First-principles data

| Crystal | Space group | Method | Principal EFG component Vzz at the Sc site [×10²¹ V/m²] | Electric field gradient asymmetry η at the scandium nucleus | Absolute value of the nuclear quadrupole coupling constant of scandium [MHz] | Maximum scandium nuclear quadrupole resonance (NQR) frequency [MHz] | Principal EFG component Vzz at the V site [×10²¹ V/m²] | Electric field gradient asymmetry η at the vanadium nucleus |
|---|---|---|---|---|---|---|---|---|
| Sc2VB6 (scandium vanadium boride) | #191 | r2SCAN meta-GGA | 0.69 | 0.00 | 3.69 | 0.791 | 2.59 | 0.00 |